DFT results

Calculations on P on N's site in wurtzite AlN in P63mc (charge +4, atom: N with 1 P at 1.76 Å and 3 Al at 1.87 to 1.98 Å, 1.8 Å from the defect) with r²SCAN ΔSCF (remark: such values missed their lab check; metastable, as the same atoms form a lower defect; an unsure alignment) yield a ΔBE(N 1s) vs. defect-free bulk of 3.15 eV and a N 1s initial-state CLS vs. defect-free bulk of 3.42 eV.

Calculations on an N atom (bonded to H, C and N; donating an H bond to O) of intact adsorbed 1,2,4-triazole on OH-terminated m-ZrO2(-111) (4.5 bridging OH nm⁻²) (areal coverage of 0.75 per square nanometer) with r²SCAN ΔSCF on r²SCAN+rVV10 geometries (remark: not checked against measurements) yield a core-level N 1s binding-energy shift (relative to N bonded to H, C and N in gaseous triazole) of -1.42 eV, an initial-state part of the N 1s shift (relative to N bonded to H, C and N in gaseous triazole) of 0.01 eV and a final-state (screening) part of the N 1s shift (relative to N bonded to H, C and N in gaseous triazole) of -1.43 eV.